Calculated properties

an As vacancy near the interface of HfO2 on Ga-terminated GaAs(001), 7.6 Å into the GaAs from interface 1, the upper cation-terminated (001) face of GaAs against HfO2, at a site bonded to 4 Ga
functional: HSE06
remark: one site in one model; a metastable level; this method missed its lab check
E_T,vert(+1→0) − E_V(GaAs): 1.18 eV
relaxation energy after the vertical transition from charge +1 to 0: 0.50 eV
E_T,vert(0→+1) − E_V(GaAs): 0.23 eV
relaxation energy after the vertical transition from charge 0 to +1: 0.44 eV
total mass-weighted displacement, +1/0: 6.1 amu^½ Å